Mg2AgGaSe4 [I-42m] / SOGGA / single-crystal elastic constant C33 63.15 GPa / single-crystal elastic constant C44 20.92 GPa / VRH Poisson's ratio 0.370 / longitudinal sound velocity vl (polycrystalline) 4.080 km s⁻¹ / polycrystalline shear wave velocity 1.855 km s⁻¹ / Debye temperature from elastic constants 213.0 K
FeRh2Al3 [P4/mmm] / DFT-PBEsol / single-crystal elastic constant C33 358.7 GPa / single-crystal elastic constant C44 128.9 GPa / VRH Poisson's ratio 0.253 / longitudinal sound velocity vl (polycrystalline) 7.003 km s⁻¹ / polycrystalline shear wave velocity 4.029 km s⁻¹ / Debye temperature from elastic constants 573.4 K